Simulation summary

Within PET-OMat-S (machine-learned potential), La2CoAg (P21/m) (remark: doubtful: it relaxed to a cell whose proportions differ from the given one's by over 8%) is found to have a G_H of 8.86 GPa, a Young's modulus E in the Hill approximation of 24.96 GPa, a ν_VRH of 0.409, a speed of sound (longitudinal, polycrystalline) of 2.838 km s⁻¹, a transverse elastic wave velocity in the polycrystal of 1.112 km s⁻¹ and an elastic-constant Debye temperature T_D of 127.0 K.